Task: estimate the HSE06 result for GeTe2 (space group P21/c).
Answer: calculated electronic band gap 1.2 eV
In the lab, GeTe2 (amorphous) shows an optical gap of 0.85 eV (film, as-deposited, 100 nm thick, Tauc plot).